Calculated properties

Compound; Symmetry; Case; Functional; Remark; Result; experiment
Ge2SSe; Pmc21; sheet, 3 layers; optB86b-vdW; doubtful; electron affinity 3.6 eV; -
ordered Ta0.5Nb0.5C (11-20) surface; No. 187; t_film = 9.2 Å; DFT (PBE); -; density of states within about 0.2 eV of the Fermi level 0.560 states/eV per atom; -
anatase-type zirconium dioxide (100) surface; -; t_film = 10.1 Å; DFT (PBE); -; surface energy 0.9 J/m²; ZrO2 (phase not stated): mean surface energy 0.6 J/m²
chalcopyrite lithium indium telluride (110) surface; -; t_film = 4.6 Å; HSE06@PBE; -; electron affinity 3.6 eV; -